Computed values

Calculations on CeMg2Si2-type Pd2BaAs2 with r²SCAN yield an average DOS within approximately ±0.2 eV of the Fermi level of 0.322 states/eV per atom.